First-principles data

Calculations on LiBa2RuO6 [I4/mmm] (on the lattice of LiSr2RuO6) with r2SCAN meta-GGA yield a mean distance to the nearest neighbour of 2.057 Å and a mean distance from the Ba site to its 12 nearest neighbours of 2.762 Å.
Calculations on Mn2Zn2N [P4/mmm] with MACE-MPA-0 (machine-learned potential) yield a shear modulus (Hill average) of 37.37 GPa, a Young's modulus (Hill average) of 98.09 GPa, an elastic constant C11 of 107.1 GPa, an elastic constant C12 of 55.06 GPa, an elastic constant C13 of 66.94 GPa and an elastic constant C33 of 254.6 GPa.
With HISS, we obtain for triclinic C4H6N4O3S2 [P-1] a calculated smallest direct gap of 5.092 eV.
With r2SCAN+rVV10, we obtain for CdBeSeTe [R3m] an energy of formation of -0.5 eV/atom.